First-principles data

SnNb2O6 [#15], -4.5% biaxial strain parallel to (001) / DFT-r2SCAN / elastic strain energy: 40.53 meV atom⁻¹ / average in-plane stress (σ_xx + σ_yy)/2 (tensile > 0): -11.53 GPa